{"formula": "Mg₃HgTe₄ (magnesium mercury telluride)", "sg": "P4̄3m, no. 215", "xc": "RPBE", "excess enthalpy over a mechanical mixture of F4̄3m MgTe and F4̄3m HgTe [meV per atom]": 0.563}